formula  symmetry  theory  result
Pd7Pt  Fm-3m  r2SCAN  number of 4d electrons per palladium atom in filled states 9.2; occupied Pd 4d band centre relative to E_F -2.63 eV; number of 5d electrons per platinum atom in filled states 8.9; occupied Pt 5d band centre relative to E_F -3.00 eV
MgIr  C2/m  r2SCAN  DOS(E_F) 0.28 per eV per atom
V(C4O4)(OH)·3H2O  P-1  r2SCAN+U+rVV10  calculated smallest valence-to-conduction band separation at the same k-point 1.68 eV
NaTl-type ZnLi  -  r2SCAN  enthalpy of formation -0.2 eV atom⁻¹
C20H20Br2CuN4O4  P-1  r2SCAN+rVV10  E_above_hull 206 meV atom⁻¹; E_coh 4.91 eV atom⁻¹; D_calc 1.97 g/cm³
Ba2Sn2As2P  C2/m  r2SCAN+rVV10  V_zz at the As nucleus -13.8 ×10²¹ V/m²; EFG asymmetry (As) 0.52; absolute value of the nuclear quadrupole coupling constant of arsenic 104 MHz; highest As NQR frequency 54.2 MHz; V_zz at the P nucleus 11.0 ×10²¹ V/m²; EFG asymmetry (P) 0.27
Ti2NpK3Te6  C2/m  r2SCAN+rVV10  hole effective mass along a 0.76 mₑ; hole effective mass along [010] 1.1 mₑ; hole effective mass perpendicular to the ab plane 11 mₑ
Ca2Rh  Fm-3m  r2SCAN  mean Ca Bader volume 16.8 Å^3; mean Rh Bader volume 47.9 Å^3